Simulation summary

Mg2Rh4GaGe (space group P4/mmm); r2SCAN; net magnetization 0.00 Bohr magnetons per atom
MgHgSe2 (space group Pmn21); r2SCAN; net magnetization 0.00 Bohr magnetons per atom